Within constrained RPA (on r2SCAN's bands without spin), cesium titanium bromide (CsTiBr4) [#63] (bands: r2scan) is found to have a repulsion U in the frontier d bands by constrained RPA of 3.4 eV, a Hund's coupling J in the frontier d bands by constrained RPA of 0.37 eV, a ratio U/W of the frontier d bands by constrained RPA of 3.59 and a ratio of the cost of moving an electron between two ions to its orbitals' spread by hopping of 3.94.
CsVOF3 [P4mm] was studied in constrained RPA (on PBEsol's bands without spin), where its repulsion U in the frontier d bands by constrained RPA equals 5.4 eV, its ratio U/W of the frontier d bands by constrained RPA equals 3.94 and its ratio of the cost of moving an electron between two ions to its orbitals' spread by hopping equals 4.03.